Task: estimate the HSE06 result for a Sr atom occupying a C lattice site in zinc-blende SiC (charge +4) (remark: from a small supercell, whose images affect the defect strongly; rough, as an atom is too loosely held to be harmonic).
Answer: Sr–Si stretching force constant for the 4 nearest Si neighbors 7.8 eV/Å²